Compound	System	Method	Remark	Relaxation volume (charge 0) [Å³]	Slope of the formation energy with tensile biaxial strain in the (001) plane (charge 0, minimum over orientations) [meV/%]	Slope of the formation energy with tensile biaxial strain in the (001) plane (charge 0, maximum over orientations) [meV/%]	Slope of the formation energy with tensile strain under uniaxial stress along [110] (charge 0, minimum over orientations) [meV/%]	Slope of the formation energy with tensile strain under uniaxial stress along [110] (charge 0, maximum over orientations) [meV/%]
indium phosphide InP	Rh_In center, lowest formation energy configuration for each q	DD-r2SCAN	the spin is unsure	-16.0	-3	99	-2	49